Computed values

When NaCuF3 (P-1) (element: Na) is calculated with r2SCAN, the hull distance of the fully Na-depleted structure is 6 meV atom⁻¹.